Simulation summary

Formula & Symmetry & Theory & Result \\
\hline
orthorhombic InSbS$_3$ & No. 36 & PBE0 & calculated energy band gap 1.73 eV \\
tetragonal MgZr$_2$Sc & No. 119 & optPBE-vdW & atomic volume 22.7 Å³ per atom \\
tetragonal Mn$_2$V & No. 139 & vdW-DF-cx & lowest ω$_{opt}$(Γ) (< 0 if imaginary) 180.2 cm-1 \\
HfRuPdGa & I-4m2 & r²SCAN & atomic volume 15.6 Å³ per atom \\